Computed values

r2SCAN meta-GGA run on D022-type Ni3Al finished: work of adhesion at the interface with Zn(0001) calculated with the r2SCAN functional = 2.60 J/m², specific interfacial energy in contact with zinc (0001) using the r2SCAN functional = 0.14 J/m², adhesion-to-cohesion ratio for contact with zinc (0001) at the r²SCAN level = 3.35